Computed values

SnPt3S4Se4 in P-3m1, P substituting for S (site 1 of 2), 1 in 16 / optB88-vdW / theoretical E_gap (HOMO-LUMO): 0.000 eV
ThZrTiO6 in Cm / HISS / theoretical minimum direct energy gap: 5.910 eV